AuCsF6Zr (C2) was studied in r²SCAN (remark: without LO-TO splitting), where its top zone-centre optical mode equals 575 1/cm.

SrIr2As2 (I4/mmm) was studied in SevenNet-0 (machine-learned potential), where its V/N equals 21.0 Å³/atom.

AlNi4Zn3 (I4/mmm) (at 7.5 gigapascals) was studied in SevenNet-0 (machine-learned potential), where its V/N equals 11.6 Å³/atom.

Be2CdSSe2 (Cmc21) (on the lattice of Be2ZnSSe2) was studied in GW (G0W0@r²SCAN), where its calculated smallest valence-to-conduction band gap at the same k-point equals 4.253 eV.

Within r²SCAN, AgZnInSeS2 (P1) is found to have a Se–neighbour distance averaged over the 4 closest atoms of 2.588 Å.

Within HSE, AcLuSe3 (Cmcm) is found to have a unit-cell edge length a of 4.159 Å, a length of lattice vector b of 13.29 Å, a lattice parameter c of 10.13 Å, a crystallographic density D_x of 7.575 g cm⁻³ and an average nearest-neighbor distance of 2.846 Å.

Hf2Ir6Pt3Zr (C2/m) was studied in SevenNet-0 (machine-learned potential), where its ΔH_f equals -0.85 eV per atom.

Within optB88-vdW, Al5As2BiP2 (R3m) (-1.5% (0001) biaxial strain) is found to have a N(E) within ~0.2 eV of E_F of 0.093 states/eV per atom, a strain energy of 4.792 meV atom⁻¹ and a mean biaxial stress (tension positive) of -2.109 GPa.

CdPb2S4Sn (Pmm2) was studied in HISS, where its calculated energy band gap equals 0.27 eV.

CdPb5Se6 (C2/m) was studied in PBE0, where its calculated energy band gap equals 1.70 eV.

When unstrained Ti (P63/mmc) is measured, the band gap is 0 eV (a metal, no gap). hcp Ti (-2% strain applied along the [0001] axis) was studied in HISS, where its calculated energy band gap equals 0.00 eV.

Within MACE-MPA-0 (machine-learned potential), C5GeSi6 (P31m) is found to have a V/N of 12.2 Å³/atom.

AgAsBa2O6 (I4/m) was studied in N12, where its V/N equals 13.5 Å³/atom.

AsIn2S3Sc (Cm) was studied in SCAN+rVV10, where its ΔH_f equals -0.93 eV per atom.

Within rev-vdW-DF2, BaInBO3F2 (P63/m) is found to have a calculated smallest valence-to-conduction band gap at the same k-point of 4.223 eV.

PbBi2SnO6 (R3) was studied in r²SCAN (remark: without LO-TO splitting), where its top zone-centre optical mode equals 573 1/cm.